Computed values

1. W (tungsten) in Im-3m, W-site Mn impurity at the screw dislocation (b = 1/2⟨111⟩), 1/2⟨111⟩ dislocation, line along ⟨111⟩, one defect every 8.2 Å along the dislocation: PBEsol (remark: the same calculation in r2SCAN missed its lab check) dislocation binding energy Eb (Eb > 0 means attraction) 0.51 eV